DFT results

SiH2I2 adsorbed on Ru/Si-terminated CsCl-type RuSi(110) precovered with 12.3 F per nm², 0.97 nm² cell by rev-vdW-DF2 (remark: the surface itself rearranges; the layer rearranges into a lower form than its reference; an adsorbed state may be short-lived; it may split as it lands; the layer has a lower arrangement that the search missed; may include a further rebuilding of the surface) → r$_{max}$(I–Si), adsorbate-internal bonds 2.44 Å, r$_{max}$(Si–H), adsorbate-internal bonds 1.55 Å